Simulation summary

crystal & system & functional & remark & result \\
\hline
B substituting for Si at the (111) twin boundary in MnP-type NiSi & 2.63 solute atoms per nm² & PBEsol + Landauer transport & the same calculation in r2SCAN missed its lab check on pure metals' clean boundaries; may not be converged & specific resistance added to the clean boundary's 0.030 fΩ m²; specific resistance 1.50 fΩ m²; mean electron reflection probability 48.2 %; Landauer conductance per area 0.3215 ×10¹⁵ S/m² \\
Ni at the Σ3 (110) twist grain boundary in bcc Mo & substituting for Mo, 2.37 solute atoms per nm² & r2SCAN + Landauer transport & this method missed its lab check on pure metals' clean boundaries; may not be converged & specific resistance added to the clean boundary's 0.088 fΩ m²; specific resistance 0.848 fΩ m²; mean electron reflection probability 49.5 %; Landauer conductance per area 0.5841 ×10¹⁵ S/m² \\
interstitial F at the Σ9 (221)[1-10] symmetric tilt grain boundary in fluorite CoSi2 & 0.79 solute atoms per nm² & LAK + Landauer transport & the same calculation in r2SCAN missed its lab check on pure metals' clean boundaries; the solute changed the boundary's structure; may not be converged & specific resistance added to the clean boundary's 0.67 fΩ m² \\
Ti impurity in a Σ3 [1-10](112) symmetric tilt boundary of FCC Ir & substituting for Ir, 5.52 solute atoms per nm² & r2SCAN + Landauer transport & this method missed its lab check on pure metals' clean boundaries; the solute hardly binds there; the solute's site lies off the boundary plane; may not be converged & specific resistance added to the clean boundary's 0.37 fΩ m²; specific resistance 0.945 fΩ m²; mean electron reflection probability 65.4 %; Landauer conductance per area 0.6917 ×10¹⁵ S/m² \\
N-doped Σ3 (110) twist grain boundary of bcc W & interstitial, 4.69 solute atoms per nm² & PBEsol + Landauer transport & the same calculation in r2SCAN missed its lab check on pure metals' clean boundaries; the functionals differ widely on the added resistance; may not be converged & specific resistance added to the clean boundary's 0.020 fΩ m²; specific resistance 1.37 fΩ m²; mean electron reflection probability 54.8 %; Landauer conductance per area 0.4005 ×10¹⁵ S/m² \\
Ti at the Σ5(001) twist GB in fcc Cu & substituting for Cu, 1.56 solute atoms per nm² & r2SCAN + Landauer transport & this method missed its lab check on pure metals' clean boundaries; what a magnetic solute adds depends strongly on the functional; the functionals differ on the solute's moment; may not be converged & specific resistance added to the clean boundary's 0.252 fΩ m²; specific resistance 0.410 fΩ m²; mean electron reflection probability 31.2 %; Landauer conductance per area 0.7616 ×10¹⁵ S/m² \\
Mo at the Σ9 (114)[1-10] symmetric tilt boundary in face-centred cubic Rh & substituting for Rh, 3.26 solute atoms per nm² & r2SCAN + Landauer transport & this method missed its lab check on pure metals' clean boundaries; may not be converged & specific resistance added to the clean boundary's 0.074 fΩ m²; specific resistance 0.484 fΩ m²; mean electron reflection probability 53.4 %; Landauer conductance per area 1.103 ×10¹⁵ S/m² \\
Ti replacing Sc at the Σ = 3 (112)[1-10] symmetrical tilt grain boundary in Cu3Au-type Al₃Sc & 0.61 solute atoms per nm² & LAK + Landauer transport & the same calculation in r2SCAN missed its lab check on pure metals' clean boundaries; may not be converged & specific resistance added to the clean boundary's 0.020 fΩ m²; specific resistance 1.80 fΩ m²; mean electron reflection probability 50.2 %; Landauer conductance per area 0.2794 ×10¹⁵ S/m² \\
P at the Σ7 (0001) twist grain boundary in hcp Ru & substituting for Ru, 2.26 solute atoms per nm² & PBEsol + Landauer transport & the same calculation in r2SCAN missed its lab check on pure metals' clean boundaries; may not be converged & specific resistance added to the clean boundary's 0.020 fΩ m²; specific resistance 0.646 fΩ m²; mean electron reflection probability 52.0 %; Landauer conductance per area 0.8050 ×10¹⁵ S/m² \\
Mg_Al substitution at the Σ3 (111)[1-10] STGB in CsCl-type NiAl & 1.76 solute atoms per nm² & PBEsol + Landauer transport & the same calculation in r2SCAN missed its lab check on pure metals' clean boundaries; may not be converged & specific resistance added to the clean boundary's 0.1 fΩ m²; specific resistance 0.779 fΩ m²; mean electron reflection probability 45.8 %; Landauer conductance per area 0.5879 ×10¹⁵ S/m² \\
cobalt replacing ruthenium at a Σ9 (221)/[1-10] symmetrical tilt grain boundary in RuAl with the CsCl structure & 1.25 solute atoms per nm² & r2SCAN + Landauer transport & this method missed its lab check on pure metals' clean boundaries; what a magnetic solute adds depends strongly on the functional; may not be converged & specific resistance added to the clean boundary's 0.201 fΩ m²; specific resistance 1.05 fΩ m²; mean electron reflection probability 59.2 %; Landauer conductance per area 0.5631 ×10¹⁵ S/m² \\
Ni at the Σ5 (210)[001] symmetric tilt grain boundary of Al (fcc) & interstitial, 5.61 solute atoms per nm² & PBEsol + Landauer transport & the same calculation in r2SCAN missed its lab check on pure metals' clean boundaries; may not be converged & specific resistance added to the clean boundary's 0.12 fΩ m²; specific resistance 0.506 fΩ m²; mean electron reflection probability 43.0 %; Landauer conductance per area 0.8503 ×10¹⁵ S/m² \\
S substituting for Si at the (101) twin boundary in C54 TiSi2 & 1.24 solute atoms per nm², with a the shortest axis and c the longest & PBEsol + Landauer transport & the same calculation in r2SCAN missed its lab check on pure metals' clean boundaries; the solute hardly binds there; the solute's site lies off the boundary plane; may not be converged & specific resistance added to the clean boundary's 0.233 fΩ m²; specific resistance 1.20 fΩ m²; mean electron reflection probability 43.6 %; Landauer conductance per area 0.3625 ×10¹⁵ S/m² \\